DFT results

Compound	Symmetry	Case	Theory	Remark	Result
HfZrZn₂	P4/mmm, #123	neutral Cᵢ, 32-atom cell, μ_i = μ_i(pure element)	r²SCAN	-	formation energy 0.1 eV
Ir3Rh	P4/mmm	-	r²SCAN	-	lattice constant a 2.710 Å; lattice constant c 7.670 Å
Ba₂ScPd₄Sn₃	P4̄m2, #115	neutral V_Sn (4-fold site), 30-atom cell, μ_i = μ_i(pure element)	r²SCAN	-	formation energy 3.1 eV
(100) Cd₂SnO₄ surface	C2/m, #12	10.0 Å thick	HSE	-	ionization energy 6.7 eV
Ca2Pt2GaSn3	Cm	neutral Ga vacancy, 32-atom cell	r²SCAN+SOC	-	density of states within about 0.4 eV of the Fermi level 0.329 states/eV per atom
(112̄0) YZnAsO surface	R3̄m, #166	3.9 Å thick	HSE	-	mean distance to the nearest neighbour 2.270 Å; distance between the film's outermost nuclei 2.556 Å; shortest distance between two atoms 2.099 Å
(100) YRh₂Sn surface	I4/mmm, #139	11.1 Å thick	TM	-	theoretical band gap 0.0 eV
Y4Ga3Al	Pmm2	neutral Al-on-Y antisite (next to 2 Al and 5 Ga), 32-atom cell	OFR2	-	density of states within about 0.4 eV of the Fermi level 0.722 states/eV per atom
(001) Mn₃Si₄ surface	I4/mmm, #139	9.2 Å thick	HSEsol	-	net magnetic moment 0.2 μB/atom
(100) NiTaO₄ surface	I4₁md, #109	9.8 Å thick	HISS	doubtful: it includes the strain energy of another functional's geometry	surface energy 0.9 J/m2
hexagonal CdS	-	Ir_Cd, 1 in every 18 substituted	r²SCAN	-	substitution energy 3.5 eV
delta-Sb₂Te	-	S_Te (3-fold site), 1 in every 12 substituted	r²SCAN+D3(BJ)	-	lattice constant a 4.287 Å; lattice constant c 17.77 Å; mean distance from the doped site to its 3 nearest neighbours 2.694 Å; change in volume per atom -0.954 %
B₃AlSb₃As	Pmm2, #25	-	optPBE-vdW	-	volume 20 Å³/atom
HfSe₂	Pca2₁, #29	-	GGA-PBEsol	-	volume 22 Å³/atom
NiSb₂	Pa3̄, #205	neutral Bᵢ, Ni-rich limit, 24-atom supercell	GGA-PBEsol	-	formation energy 1.7 eV
TiNbCo₈Al₂	P3m1, #156	neutral Al_Co (site 4 of 4), periodic cell with 36 atoms	r²SCAN	doubtful	density of states within about 0.4 eV of the Fermi level 0.936 states/eV per atom; spin polarisation near the Fermi level -37.66 %; net spin moment of the cell 29.34 μB; largest spin moment on one atom 1.865 μB
ThCo	-	(001) thin film, thickness ≈ 8 Å	r²SCAN+rVV10	-	theoretical band gap 0.0 eV
(001) ZrPdIn₂ surface	Cmcm, #63	3.5 Å thick	HSE	doubtful: it includes the strain energy of another functional's geometry	surface energy 1.6 J/m2
FePt2Au	P4/mmm	(110) surface, 7.8 Å film	v2-sregTM	-	work function 5.1 eV
Ti₄WIn₃	P4/mmm, #123	neutral W_Ti (12-fold site), 32-atom cell, μ_i = μ_i(pure element)	GGA-PBEsol	-	formation energy 2.1 eV
InSiS₃	-	two-dimensional crystal	r²SCAN	-	electron affinity 4.4 eV
W₅RuPt₄	P4/mmm, #123	-	r²SCAN+SOC	-	theoretical band gap 0.0 eV
Pd2Se3	-	neutral Pd vacancy in a sheet, 20-atom cell	HSE	-	theoretical widest gap near the Fermi level 0.678 eV; theoretical gap between filled and empty levels 0.000 eV
PbFe₂SnO₆	Pmn2₁, #31	-	MS-B86bl	not the ground state	density of states within about 0.4 eV of the Fermi level 0.346 states/eV per atom; spin polarisation near the Fermi level -32.32 %; largest spin moment on one atom 3.308 μB
SrYF₅	C2/c, #15	Cl_F (2-fold site), 1 in every 20 substituted	r²SCAN	-	substitution energy 2.9 eV
Ta2VRh	P42/mmc	W substituting for Ta, 1 in 16	PET-OMat-S (machine-learned potential)	-	substitution energy 0.4 eV
Cd₂Hg₂SSe₃	P3m1, #156	-	MACE-MPA-0 (machine-learned potential)	-	bulk modulus 41 GPa
Cs₂La₂SSe₃	P3m1, #156	-	HSE	-	theoretical widest gap near the Fermi level 3.001 eV; theoretical gap between filled and empty levels 3.001 eV
(100) HfPtPdCu surface	I4̄m2, #119	4.0 Å thick	HSE	-	work function 4.5 eV
CsRbTlCl₅	Imm2, #44	-	optB88-vdW	doubtful: it includes the strain energy of another functional's geometry	energy of mixing from Cs2TlCl5 and Rb2TlCl5 in the I4mm structure 3.054 meV/atom
Ba₅Ga	P4/mmm, #123	-	r²SCAN+SOC	-	density of states within about 0.2 eV of the Fermi level 1.406 states/eV per atom
Y₂Pd₃RhGe₄	C222, #21	-	SCAN+rVV10	-	density of states within about 0.4 eV of the Fermi level 0.461 states/eV per atom